First-principles data

At the DFT-PBEsol level, a neutral Ac vacancy in Ac2SH4 (R-3m) (49-atom cell) shows a mean radial displacement of the defect's first coordination shell (positive outward) of 0.284 angstrom and a maximum change in position of a host atom of 1.431 angstrom. According to DFT-r2SCAN, neutral Cu_Hf in Hf2FePdCu2Al2 (#25) (supercell size: 32 atoms) has a mean radial displacement of the defect's first coordination shell (positive outward) of -0.072 angstrom and a maximum change in position of a host atom of 0.200 angstrom. At the DFT-r2SCAN level, neutral Se_S in Rb2PdSSe (#36) (supercell size: 30 atoms) shows a mean radial displacement of the defect's first coordination shell (positive outward) of 0.046 angstrom and a maximum change in position of a host atom of 0.140 angstrom. At the DFT-r2SCAN level, a neutral Cr-on-Sc antisite in Sc2IrCrO8 (Cmmm) (24-atom cell) (remark: doubtful) shows a mean radial displacement of the defect's first coordination shell (positive outward) of -0.123 angstrom and a maximum change in position of a host atom of 0.159 angstrom.